First-principles data

r2SCAN with HSE06 band edges run on RuB₂ contact on O-terminated diamond(001) (remark: this method failed its lab check) finished: n-type Schottky barrier height = 2.31 eV, p-type Schottky barrier height = 2.98 eV
r2SCAN meta-GGA run on crystalline Ti3AlC4 on amorphous Al2O3 with 2 O/nm² between them (remark: a learned potential made the glass) finished: metal work function after separation from the dielectric = 4.373 eV, work of adhesion Wad for rigid separation = 2.868 J/m2
r2SCAN+rVV10 run on HfN(100)/AlAs(110) (remark: this method failed a lab check: work of separation) finished: separation work = 1.49 J/m2
r2SCAN+rVV10 with HSE06 band edges run on NiAs(101̄0) contact to Cs₂O(0001) (remark: this method failed a lab check: a barrier's change between two metals on one substrate) finished: n-type Schottky barrier height = 1.68 eV, p-type Schottky barrier height = 0.59 eV
r2SCAN meta-GGA run on crystalline Ti gate electrode on a-HfSiO₄, with 2 O/nm² at the interface (remark: a learned potential made the glass) finished: metal work function after separation from the dielectric = 4.015 eV, work of adhesion Wad for rigid separation = 3.357 J/m2
r2SCAN meta-GGA run on ScAg contact on SiGe(001) finished: interfacial energy γ = -0.40 J/m2
r2SCAN meta-GGA run on NiSi(100)/Si(111) interface with P substituted for Si, 1.3×10¹⁴ cm⁻² (remark: an idealized interface; this method failed its lab check) finished: n-type Schottky barrier height = 0.24 eV, p-type SBH = 0.53 eV
r2SCAN+rVV10 run on WSi₂(001)/Ru(0001) finished: separation work = 4.89 J/m2, shortest interatomic distance across the interface = 2.29 Å, ΔΦ (WSi₂ relative to Ru) = -0.56 eV
r2SCAN+rVV10 with HSE06 band edges run on ZrSSe/PtSe₂ bilayer finished: conduction band step from PtSe₂ to ZrSSe = -0.781 eV
r2SCAN+rVV10 run on RbLaO₂(101̄4)/CdZnTe₂(100) [zincblende (110)] finished: separation work = 0.46 J/m2, shortest interatomic distance across the interface = 2.13 Å, interface dipole potential step ΔV = -1.57 eV
HSE06+SOC run on Si₁₋ₓGeₓ (x = 0.4375)/Si₁₋ₓSnₓ (x = 0.09375) (substrate: Si₀.₅Ge₀.₅(001)) finished: conduction band step from Si₀.₅₆₂₅Ge₀.₄₃₇₅ to Si₀.₉₀₆₂₅Sn₀.₀₉₃₇₅ = -0.197 eV, valence band step from Si₀.₉₀₆₂₅Sn₀.₀₉₃₇₅ to Si₀.₅₆₂₅Ge₀.₄₃₇₅ = 0.081 eV, calculated bandgap of Si₀.₅₆₂₅Ge₀.₄₃₇₅ = 0.955 eV, calculated bandgap of Si₀.₉₀₆₂₅Sn₀.₀₉₃₇₅ = 0.839 eV
HSE06 hybrid DFT run on F interstitial at the TiSi(001)/Si(111) interface, 1.95×10¹⁴ cm⁻² (remark: another sort of site lies lower; an idealized interface; the same calculation in r2SCAN failed its lab check) finished: change in n-type Schottky barrier height (doped − undoped) = -0.28 eV
HSE06+SOC run on In0.1875Al0.8125Sb/GaSb on GaSb(001) finished: conduction band step from In₀.₁₈₇₅Al₀.₈₁₂₅Sb to GaSb = -0.415 eV, valence band step from GaSb to In₀.₁₈₇₅Al₀.₈₁₂₅Sb = -0.303 eV, calculated bandgap of In₀.₁₈₇₅Al₀.₈₁₂₅Sb = 1.307 eV, calculated bandgap of GaSb = 0.589 eV
r2SCAN+rVV10 run on Sn(100)/ML GaTe finished: work of adhesion W_adh for rigid separation = 0.320 J/m2, interlayer spacing at the contact = 3.569 Å, WF of the contact = 4.210 eV, E_vac(with sheet) − E_vac(without sheet) = -0.054 eV
r2SCAN+rVV10 with HSE06 band edges run on Lu₂WO₆(001)/YFeO₃(100) stack finished: valence band step from YFeO₃ to Lu₂WO₆ = -0.59 eV, conduction band step from YFeO₃ to Lu₂WO₆ = 0.52 eV
r2SCAN with HSE06 band edges run on CoSi2 on InAlP2(110) (remark: this method failed a lab check: a barrier's change between two contacts on one III–V crystal; this method failed a lab check: a barrier's change between two nitrides or other such compounds on Si or Ge) finished: n-type Schottky barrier height = 1.36 eV, p-type Schottky barrier height = 0.87 eV
r2SCAN+rVV10 run on Ta(110)/NbC(100) finished: separation work = 4.52 J/m2, shortest interatomic distance across the interface = 2.17 Å, ΔΦ (Ta relative to NbC) = 1.25 eV
r2SCAN meta-GGA run on NbZr on amorphous SiO2 (remark: a learned potential made the glass) finished: effective work function = 3.801 eV, metal work function after separation from the dielectric = 3.409 eV, work of adhesion Wad for rigid separation = 2.927 J/m2
r2SCAN meta-GGA run on platinum substitution for nickel at the NiAl(001)/GaAs(001) interface, 1.56×10¹⁴ cm⁻² (remark: an idealized interface; this method failed its lab check on Si and Ge) finished: n-type Schottky barrier height = 0.43 eV, p-type SBH = 0.53 eV
r2SCAN+rVV10 with HSE06 band edges run on monolayer ZrS3 on TiC(100) (remark: this method failed a lab check: a barrier's change between two contacts, against spectra) finished: n-type Schottky barrier height = 0.106 eV, p-type Schottky barrier height = 1.917 eV
r2SCAN+rVV10 run on Li(110) on TiN(001) (rock salt structure) finished: ideal work of separation (W_sep) = 1.76 J/m2, work of adhesion (limited to the metal's work of cohesion) = 1.10 J/m2, contact angle θ = 0 °, metal–substrate distance = 1.98 Å
r2SCAN with HSE06 band edges run on Ni₂In contact on 6H-SiC(0001) (remark: this method failed its lab check) finished: n-type Schottky barrier height = 1.17 eV, p-type Schottky barrier height = 1.74 eV
r2SCAN+rVV10 with HSE06 band edges run on KNdS₂(0001)/MgB₇(011) stack (remark: 4f levels left out) finished: valence band step from MgB₇ to KNdS₂ = 0.47 eV, conduction band step from MgB₇ to KNdS₂ = 1.39 eV
r2SCAN+rVV10 run on K(110) on Sc2O3(110) (bixbyite structure) finished: metal–substrate distance = 2.27 Å